First-principles data

one Cu adatom on Cu(100) with substitutional Ga at x = 0.25 in the first atomic layer
functional: transition-state theory on r2SCAN+rVV10
remark: not checked against measurements; the added element's arrangement is assumed
hopping rate per path in the easiest direction at 25 °C: 250 s⁻¹
hopping rate per path in the easiest direction at 100 °C: 27000 s⁻¹
hopping rate per path in the easiest direction at 250 °C: 5.8e+06 s⁻¹
hopping rate per path in the easiest direction at 400 °C: 1.1e+08 s⁻¹

a single Ru adatom on one layer of pseudomorphic Ir on Rh(111)
functional: transition-state theory on r2SCAN+rVV10 with PBEsol's prefactor
remark: not checked against measurements; the program warned about an electronic state; functionals disagree on its spin; the slab's magnetism may be an artefact; the added element's arrangement is assumed
hopping rate per path in the easiest direction at 25 °C: 3.9e+08 s⁻¹
hopping rate per path in the easiest direction at 100 °C: 2.4e+09 s⁻¹
hopping rate per path in the easiest direction at 250 °C: 2e+10 s⁻¹
hopping rate per path in the easiest direction at 400 °C: 6.2e+10 s⁻¹

Zn/m-ZrO$_2$($\bar{1}$11) (single adatom, clean surface)
functional: transition-state theory on HSE06//r2SCAN+rVV10 with r2SCAN+rVV10's prefactor
remark: the same calculation in r2SCAN+rVV10 missed its lab check on barriers; only a scale, as the barrier is under 3 kT
hopping rate per path in the easiest direction at 25 °C: 3e+12 s⁻¹
hopping rate per path in the easiest direction at 100 °C: 4.3e+12 s⁻¹
hopping rate per path in the easiest direction at 250 °C: 6.5e+12 s⁻¹
hopping rate per path in the easiest direction at 400 °C: 8.2e+12 s⁻¹

adsorbed Cu monomer on a pseudomorphic Ag double layer on Mo(110)
functional: transition-state theory on RPBE with r2SCAN+rVV10's prefactor
remark: not checked against measurements; probably depends on the cell's size; the added element's arrangement is assumed
hopping rate per path in the easiest direction at 25 °C: 5.7e+09 s⁻¹
hopping rate per path in the easiest direction at 100 °C: 2e+10 s⁻¹
hopping rate per path in the easiest direction at 250 °C: 8.5e+10 s⁻¹

isolated Ir adatom on 1 ML pseudomorphic Ru/Ir(111)
functional: transition-state theory on RPBE with r2SCAN+rVV10's prefactor
remark: not checked against measurements; the added element's arrangement is assumed
hopping rate per path in the easiest direction at 25 °C: 4000 s⁻¹
hopping rate per path in the easiest direction at 100 °C: 240000 s⁻¹
hopping rate per path in the easiest direction at 250 °C: 2.5e+07 s⁻¹
hopping rate per path in the easiest direction at 400 °C: 3.2e+08 s⁻¹

isolated Pt adatom on graphene
functional: transition-state theory on PBEsol with r2SCAN+rVV10's prefactor
remark: the same calculation in r2SCAN+rVV10 missed its lab check on barriers; only a scale, as the barrier is under 3 kT
hopping rate per path in the easiest direction at 400 °C: 1.3e+11 s⁻¹

one Co adatom on Co(0001) with substitutional Si at x = 0.25 in the first atomic layer
functional: transition-state theory on r2SCAN+rVV10 with RPBE's prefactor
remark: not checked against measurements; the added element's arrangement is assumed
hopping rate per path in the easiest direction at 25 °C: 1.7e+10 s⁻¹
hopping rate per path in the easiest direction at 100 °C: 4.9e+10 s⁻¹

isolated H adatom on clean β-Si$_3$N$_4$(0001)
functional: transition-state theory on HSE06//r2SCAN+rVV10 with r2SCAN+rVV10's prefactor
remark: the same calculation in r2SCAN+rVV10 missed its lab check on barriers; the surface is metastable, as it has a lower form
hopping rate per path in the easiest direction at 25 °C: 2.4e-25 s⁻¹
hopping rate per path in the easiest direction at 100 °C: 9.6e-18 s⁻¹
hopping rate per path in the easiest direction at 250 °C: 4.6e-09 s⁻¹
hopping rate per path in the easiest direction at 400 °C: 0.00031 s⁻¹

single Au atom adsorbed on Ni(111)
functional: transition-state theory on r2SCAN+rVV10 with RPBE's prefactor
remark: this method missed its lab check on barriers
hopping rate per path in the easiest direction at 25 °C: 2.1e+10 s⁻¹
hopping rate per path in the easiest direction at 100 °C: 4.6e+10 s⁻¹

single Pt adatom on clean NiSi(010) (Pnma setting with b as the shortest axis)
functional: transition-state theory on RPBE with r2SCAN+rVV10's prefactor
remark: the same calculation in r2SCAN+rVV10 missed its lab check on barriers; probably depends on the cell's size; the thin slab distorts; the surface is metastable, as it has a lower form
hopping rate per path in the easiest direction at 25 °C: 1900 s⁻¹
hopping rate per path in the easiest direction at 100 °C: 140000 s⁻¹
hopping rate per path in the easiest direction at 250 °C: 1.7e+07 s⁻¹
hopping rate per path in the easiest direction at 400 °C: 2.6e+08 s⁻¹

single fluorine adatom on the clean (001) face of tetragonal W$_2$N isostructural with β-Mo$_2$N
functional: transition-state theory on r2SCAN+rVV10 with rev-vdW-DF2's prefactor
remark: this method missed its lab check on barriers; the slab's magnetism may be an artefact; the surface is metastable, as it has a lower form
hopping rate per path in the easiest direction at 25 °C: 130 s⁻¹
hopping rate per path in the easiest direction at 100 °C: 16000 s⁻¹
hopping rate per path in the easiest direction at 250 °C: 4.2e+06 s⁻¹
hopping rate per path in the easiest direction at 400 °C: 9.2e+07 s⁻¹

single Ru adatom on the Ta_0.75Sn_0.25 top layer of Ta(110)
functional: transition-state theory on r2SCAN+rVV10
remark: not checked against measurements; probably depends on the cell's size; the added element's arrangement is assumed
hopping rate per path in the easiest direction at 25 °C: 2e-14 s⁻¹
hopping rate per path in the easiest direction at 100 °C: 3.4e-09 s⁻¹
hopping rate per path in the easiest direction at 250 °C: 0.0032 s⁻¹
hopping rate per path in the easiest direction at 400 °C: 6.6 s⁻¹

a single Pd adatom on bare θ-TaN(0001), ending in Ta
functional: transition-state theory on rev-vdW-DF2
remark: the same calculation in r2SCAN+rVV10 missed its lab check on barriers
hopping rate per path in the easiest direction at 25 °C: 420000 s⁻¹
hopping rate per path in the easiest direction at 100 °C: 9.6e+06 s⁻¹
hopping rate per path in the easiest direction at 250 °C: 3.4e+08 s⁻¹
hopping rate per path in the easiest direction at 400 °C: 2.4e+09 s⁻¹

single Co adatom on 1 ML pseudomorphic W/Ru(0001)
functional: transition-state theory on PBEsol with r2SCAN+rVV10's prefactor
remark: not checked against measurements; functionals disagree on its spin; the added element's arrangement is assumed
hopping rate per path in the easiest direction at 25 °C: 8.7e+07 s⁻¹
hopping rate per path in the easiest direction at 100 °C: 7e+08 s⁻¹
hopping rate per path in the easiest direction at 250 °C: 7.5e+09 s⁻¹
hopping rate per path in the easiest direction at 400 °C: 2.8e+10 s⁻¹

isolated W adatom on 1 ML pseudomorphic Pd/W(110)
functional: transition-state theory on r2SCAN+rVV10
remark: not checked against measurements; the added element's arrangement is assumed
hopping rate per path in the easiest direction at 25 °C: 3.8 s⁻¹
hopping rate per path in the easiest direction at 100 °C: 1000 s⁻¹
hopping rate per path in the easiest direction at 250 °C: 640000 s⁻¹
hopping rate per path in the easiest direction at 400 °C: 2.2e+07 s⁻¹

single Ni adatom on NH-covered TiN(111) (θ_NH = 1 ML, occupying the next N layer's sites)
functional: transition-state theory on r2SCAN+rVV10
remark: this method missed its lab check on barriers; an idealized termination; the prefactor is assumed, and may be tenfold off
hopping rate per path in the easiest direction at 25 °C: 5.5e-07 s⁻¹
hopping rate per path in the easiest direction at 100 °C: 0.0047 s⁻¹
hopping rate per path in the easiest direction at 250 °C: 150 s⁻¹
hopping rate per path in the easiest direction at 400 °C: 51000 s⁻¹

single Si atom adsorbed on Al(111)
functional: transition-state theory on PBEsol with r2SCAN+rVV10's prefactor
remark: the same calculation in r2SCAN+rVV10 missed its lab check on barriers; only a scale, as the barrier is under 3 kT
hopping rate per path in the easiest direction at 25 °C: 1.5e+12 s⁻¹
hopping rate per path in the easiest direction at 100 °C: 1.8e+12 s⁻¹
hopping rate per path in the easiest direction at 250 °C: 2.4e+12 s⁻¹
hopping rate per path in the easiest direction at 400 °C: 2.8e+12 s⁻¹

isolated Cu atom on a single WSe$_2$ layer
functional: transition-state theory on HSE06//r2SCAN+rVV10 with r2SCAN+rVV10's prefactor
remark: the same calculation in r2SCAN+rVV10 missed its lab check on barriers
hopping rate per path in the easiest direction at 25 °C: 1.7e+11 s⁻¹

individual rhodium atom adsorbed on Si(111) whose outermost atoms are each terminated by one fluorine atom
functional: transition-state theory on r2SCAN+rVV10
remark: this method missed its lab check on barriers; it lies within the top layers, so is no ordinary adatom; may depend on the cell and k-mesh; an idealized termination
hopping rate per path in the easiest direction at 25 °C: 4.5e-18 s⁻¹
hopping rate per path in the easiest direction at 100 °C: 3.4e-12 s⁻¹
hopping rate per path in the easiest direction at 250 °C: 1.7e-05 s⁻¹
hopping rate per path in the easiest direction at 400 °C: 0.091 s⁻¹

single Mo adatom on 1 ML pseudomorphic Ag/Pt(111)
functional: transition-state theory on PBEsol
remark: not checked against measurements; the added element's arrangement is assumed; only a scale, as the barrier is under 3 kT
hopping rate per path in the easiest direction at 25 °C: 2.3e+11 s⁻¹
hopping rate per path in the easiest direction at 100 °C: 3.3e+11 s⁻¹
hopping rate per path in the easiest direction at 250 °C: 5e+11 s⁻¹
hopping rate per path in the easiest direction at 400 °C: 6.2e+11 s⁻¹

single Pt atom adsorbed on Pd(111)
functional: transition-state theory on r2SCAN+rVV10 with PBEsol's prefactor
remark: this method missed its lab check on barriers; the slab's magnetism may be an artefact; only a scale, as the barrier is under 3 kT
hopping rate per path in the easiest direction at 400 °C: 1.3e+11 s⁻¹

a single Mo adatom on monolayer WS2
functional: transition-state theory on PBEsol with r2SCAN+rVV10's prefactor
remark: the same calculation in r2SCAN+rVV10 missed its lab check on barriers; assumes that the spin changes freely along the path; functionals disagree on its spin
hopping rate per path in the easiest direction at 25 °C: 44 s⁻¹
hopping rate per path in the easiest direction at 100 °C: 6100 s⁻¹
hopping rate per path in the easiest direction at 250 °C: 1.7e+06 s⁻¹
hopping rate per path in the easiest direction at 400 °C: 3.8e+07 s⁻¹

single Ru adatom on clean TiC(100)
functional: transition-state theory on RPBE with r2SCAN+rVV10's prefactor
remark: the same calculation in r2SCAN+rVV10 missed its lab check on barriers
hopping rate per path in the easiest direction at 25 °C: 83000 s⁻¹
hopping rate per path in the easiest direction at 100 °C: 3.1e+06 s⁻¹
hopping rate per path in the easiest direction at 250 °C: 2e+08 s⁻¹
hopping rate per path in the easiest direction at 400 °C: 2e+09 s⁻¹

single Ta adatom on clean AlN(10$\bar{1}$0)
functional: transition-state theory on r2SCAN+rVV10
remark: this method missed its lab check on barriers; assumes that the spin changes freely along the path
hopping rate per path in the easiest direction at 25 °C: 6.2 s⁻¹
hopping rate per path in the easiest direction at 100 °C: 1500 s⁻¹
hopping rate per path in the easiest direction at 250 °C: 820000 s⁻¹
hopping rate per path in the easiest direction at 400 °C: 2.7e+07 s⁻¹